With harmonic transition-state theory on optB88-vdW//rev-vdW-DF2, we obtain for MoO2Cl2* → MoO2Cl* + Cl* on Mo(321) already carrying 7.2 × 10¹⁴ CH3/cm² (1.11 nm² cell) (remark: the same calculation in rev-vdW-DF2 missed its lab check on clean surfaces' barriers; the barrier may be too high, as the path starts above the reactants' lowest state; the layer rearranges into a higher form than its reference, and a lower one may exist; the search may have missed a lower arrangement of the layer; no saddle was found on the path; may be too fast, as any rise to the separated fragments isn't counted) a log10 of the reaction probability per collision from the gas (300 °C, if the layer doesn't block it) of 0.0.
Calculations on the surface reaction HCOOH(ads) → COOH(ads) + H(ads) on Cp-covered Ir(111) (1.9 Cp nm⁻²) (1.61 nm² cell) with harmonic transition-state theory on optB88-vdW//rev-vdW-DF2 (remark: the same calculation in rev-vdW-DF2 missed its lab check on clean surfaces' barriers; the layer has a lower arrangement that the search missed; any barrier to entering the layer is left out) yield a log10 of the reaction probability per collision from the gas (300 °C, if the layer doesn't block it) of -2.3.